{"formula": "interstitial H at the (-111) twin boundary in monoclinic HfO2", "case": "charge -1, one solute atom per 1.32 nm²", "xc": "DFT (PBEsol)", "remark": "not checked against measurements; no finite-size charge correction; the two grains differ in potential", "segregation energy from an interstitial site in bulk HfO2 (negative if bound) (most stable site) [eV]": -1.49}